Calculated properties

Q: What does r2SCAN+rVV10 give for polar Pca2₁ HfO2 with cation-site Gd and anion-site F fractions of 3.12% and 1.56% respectively (zero stress, single Hf31GdO63F SQS cell, homogeneous polarization switching with polar and spacer layers interchanged) (remark: not checked against measurements)?
A: The ΔE between final and initial polarization states, E_final − E_initial, with dopants kept on their original sites is 15.5 meV per formula unit and the P_sp (half the switching charge along c) is 52.7 μC cm⁻².